First-principles data

ScZrMnSi2 (scandium zirconium manganese silicide) (space group No. 12) was studied in r²SCAN, where its field gradient Vzz (Sc) equals -0.72 ×10²¹ V/m², its field gradient's asymmetry (Sc) equals 0.26, its quadrupole coupling size (Sc) equals 3.83 MHz, its highest NQR line (Sc) equals 0.816 MHz, its field gradient Vzz (Zr) equals -4.11 ×10²¹ V/m² and its field gradient's asymmetry (Zr) equals 0.31.
Within r²SCAN, La2CuIn intermetallic (space group No. 123) is found to have a field gradient Vzz (La) of -0.64 ×10²¹ V/m², a field gradient's asymmetry (La) of 0.00, a quadrupole coupling size (La) of 3.18 MHz, a highest NQR line (La) of 0.681 MHz, a field gradient Vzz (Cu) of 0.73 ×10²¹ V/m² and a field gradient's asymmetry (Cu) of 0.00.